Within r2SCAN, the Ta-Mo compound TaMo3 (#71) ([010], [001] shear strain component = +4.5%) (remark: without LO-TO splitting) is found to have a top zone-centre optical mode of 269 cm⁻¹.